Calculated properties

PBE0-D3(BJ)//ωB97X-D3(BJ) predicts that the gas-phase abstraction pathway from Nb(CH<sub>3</sub>)<sub>3</sub>Cl<sub>2</sub> + NH<sub>2</sub> to Nb(CH<sub>2</sub>)(CH<sub>3</sub>)<sub>2</sub>Cl<sub>2</sub> + NH<sub>3</sub> (remark: the same calculation in ωB97M-V missed its lab check on activation energies) has a ΔH‡ (298 K, doublet path, vs. separated reactants) of 7.2 kJ/mol.
r2SCAN-D4//ωB97X-D3(BJ) predicts that the gas-phase protolysis Ti(CH3)2Cp2 + HCl → Ti(CH3)Cp2Cl + CH4 (remark: the same calculation in ωB97M-V missed its lab check on activation energies) has a singlet TS enthalpy relative to isolated reactants (T = 298 K) of -8.5 kJ/mol.
PBE0-D3(BJ)//ωB97X-D3(BJ) predicts that the gas-phase proton-transfer reaction W(CH<sub>3</sub>)<sub>6</sub> + CH<sub>3</sub>OH → W(CH<sub>3</sub>O)(CH<sub>3</sub>)<sub>5</sub> + CH<sub>4</sub> (remark: the same calculation in ωB97M-V missed its lab check on activation energies) has a singlet TS enthalpy relative to isolated reactants (T = 298 K) of 40.9 kJ/mol.
r2SCAN-D4//ωB97X-D3(BJ) predicts that the gas-phase addition reaction of WO<sub>2</sub>Cl<sub>2</sub> with H<sub>2</sub>S giving WO(OH)(SH)Cl<sub>2</sub> (remark: not checked against measurements) has a singlet TS enthalpy relative to isolated reactants (T = 298 K) of 48.8 kJ/mol.
PW6B95-D3(BJ)//ωB97X-D3(BJ) gives the gas-phase proton-transfer reaction WO<sub>2</sub>Cl<sub>2</sub> + PH<sub>3</sub> → WO<sub>2</sub>(PH<sub>2</sub>)Cl + HCl (remark: the same calculation in ωB97M-V missed its lab check on activation energies) a singlet TS enthalpy relative to isolated reactants (T = 298 K) of 114.8 kJ/mol.
PBE0-D3(BJ)//ωB97X-D3(BJ) predicts that the gas-phase protolysis Al(C2H5)(CH3O)2 + CH3OH → Al(CH3O)3 + C2H6 (remark: the same calculation in ωB97M-V missed its lab check on activation energies) has a singlet TS enthalpy relative to isolated reactants (T = 298 K) of -21.3 kJ/mol.
r2SCAN-D4//ωB97X-D3(BJ) gives IrCl3 + (CH3)3CNH2 → Ir((CH3)3CNH)Cl2 + HCl (protonolysis, gas phase) (remark: the same calculation in ωB97M-V missed its lab check on activation energies; strong spin-orbit coupling is left out) a singlet TS enthalpy relative to isolated reactants (T = 298 K) of 3.2 kJ/mol.
CCSD(T)//ωB97X-D3(BJ) predicts that the gas-phase proton-transfer reaction B(CH<sub>3</sub>)<sub>3</sub> + HBr → BBr(CH<sub>3</sub>)<sub>2</sub> + CH<sub>4</sub> (remark: the same calculation in ωB97M-V missed its lab check on activation energies; its basis overbinds saddles with such heavy atoms, so the barrier is probably too low) has a singlet TS enthalpy relative to isolated reactants (T = 298 K) of 68.6 kJ/mol.
ωB97M-V//ωB97X-D3(BJ) gives the gas-phase oxidative addition Rh(EtCp) + CH3OH → RhH(CH3O)(EtCp) (remark: this method missed its lab check on activation energies) an activation enthalpy ΔH‡ at 298 K for the triplet pathway from isolated reactants of 46.3 kJ/mol.
r2SCAN-D4//ωB97X-D3(BJ) predicts that the gas-phase ligand exchange NbH2Cl3 + SiH4 → NbH3Cl2 + SiH3Cl (remark: not checked against measurements; a lower saddle may exist) has a singlet TS enthalpy relative to isolated reactants (T = 298 K) of 72.4 kJ/mol.
ωB97M-V//ωB97X-D3(BJ) gives the gas-phase reaction of the precursor Ir(hfac)(CO)<sub>2</sub> with the co-reactant CH<sub>3</sub>CH<sub>2</sub>I, giving Ir(C<sub>2</sub>H<sub>5</sub>)(hfac)I(CO)<sub>2</sub> by oxidative addition (hfac: hexafluoroacetylacetonate) (remark: this method missed its lab check on activation energies; backside and radical paths weren't searched) a singlet TS enthalpy relative to isolated reactants (T = 298 K) of 145.2 kJ/mol.
r2SCAN-D4//ωB97X-D3(BJ) gives the gas-phase protolysis Al(N(CH3)2)3 + CH3SH → Al(N(CH3)2)2(CH3S) + HN(CH3)2 (remark: the same calculation in ωB97M-V missed its lab check on activation energies; the saddle lies below the separated products) a singlet TS enthalpy relative to isolated reactants (T = 298 K) of -32.3 kJ/mol.